Computed values

## Ca6 Se8 Zr1 (space group Fm-3m, cubic), neutral Se vacancy (6-fold site), 30-atom cell, from the pure elements
PBEsol results
formation energy E_f: 4.4 eV

## Mo2 Pd1 V3 (space group P4/mmm, tetragonal), Fe-on-vanadium substitution (next to 4 Mo, 4 Pd and 6 V), 1 in 12
PBEsol results
remark: doubtful
spin polarisation near the Fermi level: -5.21 %
total spin moment per cell: 2.934 μ_B

## Cd1 Se1 Te1 Zn1 (space group Cc, monoclinic), Hg-on-Zn substitution, 1 in 8
PBEsol0 results
computed width of the largest electronic gap close to E_F: 2.257 eV
computed energy of the lowest unoccupied state relative to the highest occupied state: 2.257 eV

## MnAsS4, neutral Mn vacancy in a sheet, 36-atom cell, from the pure elements
HSE06 results
remark: doubtful: it includes the strain energy of another functional's geometry
formation energy E_f: 4.6 eV

## Ba1 O12 W4 (space group Im-3m, cubic), Ti-on-W substitution, 1 in 8
optB88-vdW results
average DOS within approximately ±0.4 eV of the Fermi level: 0.123 states/eV per atom

## Al1 B1 P2 (space group Pmn21, orthorhombic), neutral P vacancy (4-fold site), 32-atom cell
r2SCAN results
total spin moment per cell: 1 μ_B
highest spin moment of any atom: 0.295 μ_B

## Cd1 Hg2 Mg1 Te4 (space group I-42m, tetragonal), Ga-on-Hg substitution, 1 in 8
PBEsol results
substitution energy E_sub: 0.3 eV

## La4 Rh1 (space group I41/amd, tetragonal), neutral Rh vacancy, 30-atom cell
MVS results
average DOS within approximately ±0.4 eV of the Fermi level: 1.244 states/eV per atom

## N1 Ni1 Si1 Sr1 (space group P4/nmm, tetragonal)
PBEsol results
elastic stiffness constant C33: 207.5 GPa
elastic stiffness constant C44: 52.54 GPa
VRH Poisson's ratio: 0.292
longitudinal wave speed c_L in a polycrystal: 5.969 km s⁻¹
shear sound speed (polycrystalline): 3.237 km s⁻¹
Debye temperature from elastic constants: 434.2 K

## F4 H2 K3 Sc1 (space group C2/m, monoclinic)
PBEsol results
maximum zone-centre phonon frequency ω_max of the modelled cell: 1207 cm^-1

## Cl1 K1 O1 Rb2 (space group Cmcm, orthorhombic), (110) facet, 7.9 Å film
optPBE-vdW results
computed bandgap energy: 0.5 eV

## Fe1 Ni1, slab cut parallel to the (110) plane, about 9 Å thick ({100} on the underlying cubic axes), with Ru for the outermost Fe
vdW-DF-cx results
total magnetic moment per atom: 1.2 μ_B/atom

## Cd1 Hg2 Te3 (space group Pm, monoclinic), Zn-on-Cd substitution (site 1 of 2), 1 in 4
HSE06 results
substitution energy E_sub: 0.0 eV

## Ca2 Mg1 Te3 (space group Immm, orthorhombic)
SevenNet-0 (machine-learned potential) results
Hill shear modulus: 20.79 GPa
aggregate Young's modulus Y (VRH): 53.34 GPa
maximum zone-centre phonon frequency ω_max of the modelled cell: 197.6 cm^-1
VRH Poisson's ratio: 0.283
longitudinal wave speed c_L in a polycrystal: 3.969 km s⁻¹
shear sound speed (polycrystalline): 2.184 km s⁻¹

## La3 Sc1 Te6 Y2 (space group C2/m, monoclinic), neutral Te vacancy (next to 3 La, 2 Sc and 1 Y), 36-atom cell, from the pure elements
SevenNet-0 (machine-learned potential) results
formation energy E_f: 3.6 eV

## A15 Nb3Pt (space group Pm-3n), Si substituting for Pt, 1 in 8
PBEsol results
substitution energy E_sub: -0.4 eV